Simulation summary

crystal & symmetry & method & result \\
\hline
Si$_{3}$H$_{4}$ & P3 & DFT (r2SCAN) & formation energy 0.06 eV/atom \\
SnGeTe$_{2}$(11$\bar{2}$0) surface & R3m & r2SCAN+rVV10 & surface formation energy 0.42 J/m^2 \\
TiNbB$_{4}$ & Immm & DFT (r2SCAN) & cell volume per atom 8.9 Å3/atom \\
Bi2O3 & Fd-3m & r2SCAN+rVV10, harmonic & lowest zone-center optical phonon frequency from r2SCAN (imaginary modes shown as negative) 37 cm⁻¹; r2SCAN frequency of the highest-lying Γ phonon before the LO-TO correction 635 cm⁻¹; softest cell-doubling zone-boundary phonon in r2SCAN (imaginary frequencies given as negative) 34 cm⁻¹; most negative vibrational frequency with the r2SCAN meta-GGA (0 if all frequencies are real) 0 cm⁻¹; r²SCAN maximum phonon frequency ω$_{max}$ 705 cm⁻¹; phonon DOS centroid (r2SCAN) 269 cm⁻¹ \\